DFT results

* N2 Sc1 Zr1 (P4/mmm), uniaxial strain ε = -1.5% along [110]: r²SCAN mean transverse strain 0.276 %
* Ge2 Mo1 Ni2 Pd1 (P4mm), uniaxial strain ε = -1% along [001]: r²SCAN mean transverse strain 0.419 %